At the PET-OMat-S (machine-learned potential) level, HfCrAgS4 (P2/m, #10) (-0.8% uniaxial strain along [100]) shows an atomic volume of 20.5 Å³/atom.
At the HSE06 hybrid DFT level, an atomically thin sheet of PbO shows a calculated energy gap of 3.52 eV.
At the r2SCAN+rVV10 level, PbSn (P4/mmm) shows a formation energy per atom of 0.14 eV atom⁻¹.
At the SCAN level, TiMg2GeO6 (R3, #146) (-0.8% uniaxial strain along [0001]) shows a me* of 1.52 m0.
According to PET-OMAD-S (machine-learned potential), Ti2BiLiO6 (R3, #146) (-1.5% biaxial strain in the (0001) plane) has an atomic volume of 11.1 Å³/atom.
According to rev-vdW-DF2, MgGeO2 (P4mm, #99) (remark: doubtful) has a harmonic mean of the directional hole effective masses of 1.865 m0.
According to SevenNet-0 (machine-learned potential), HfGeO4 (P-421m) (remark: without LO-TO splitting) has a highest Γ-point phonon frequency of 789 cm⁻¹.
According to vdW-DF-C09, Ni2GeSi (Pmn2_1, #31) (+1% biaxial strain in the (010) plane) has a DOS near EF (about ±0.2 eV) of 0.301 states/eV per atom, an E_strained − E_unstrained of 1.806 meV per atom and a mean in-plane stress σ∥ (positive = tensile) of 2.366 GPa.
At the DFT (PBEsol) level, AlInSc2N4 (C2/m, #12) (remark: doubtful) shows a me* of 0.60 m0.
According to PET-OMat-S (machine-learned potential), luzonite-type Ga3AlAs4 has a wavenumber of the lowest-lying optical phonon at the Brillouin zone centre (negative if imaginary) of 73.17 cm⁻¹.
At the optB88-vdW level, ScKN2I2 (P4/mbm, #127) (remark: without LO-TO splitting) shows a highest Γ-point phonon frequency of 1772 cm⁻¹.
According to PBE+U, GaNiSr2F9 (P2_1, #4) has a maximum spin magnetic moment on a single atom of 1.830 μ_B.